Computed values

We ran transition-state theory on HSE06-D3(BJ)//r2SCAN+rVV10 (no better than guessing on published processes) on the initial uptake of methoxo(methyl)bis(methylcyclopentadienyl)hafnium with no inhibitor on Si(110) fully terminated by H, one per topmost Si atom, versus a-SiO2 bearing 4.1 OH nm⁻² (precursor partial pressure 10 Pa) (remark: r2SCAN+rVV10 missed its lab check on sticking probabilities; first steps on ideal surfaces, not a film's selectivity; one patch of a glass that a learned potential made; the reference surface relaxed to a lower form; the slab has a lower form; this approach missed its lab check on selectivity) and found that its decimal logarithm of the uptake-rate ratio H:Si(110) to SiO2 at 150 °C is -15.7, its decimal logarithm of the uptake-rate ratio H:Si(110) to SiO2 at 250 °C is -13.6 and its decimal logarithm of the uptake-rate ratio H:Si(110) to SiO2 at 350 °C is -11.4.